First-principles data

r2SCAN on r2SCAN+rVV10 geometries predicts that intact adsorbed Ru(acac)3 on bare Ru(0001) (coverage 0.63 per nm²) (remark: partly dissociated, with a bond stretched by over 18%) has a work function with the adsorbate present of 3.54 eV.